1. zinc-blende ZnS (F-43m), P on S's site, charge +3, C1 symmetry: HSE06 at r2SCAN's lattice (remark: the defect has a further local mode, which wasn't calculated; the cell may be too small) mean bond length d_P–S from the defect P to its 2 nearest S atoms (64-atom host supercell, 1×1×1 k-mesh) 2.160 Å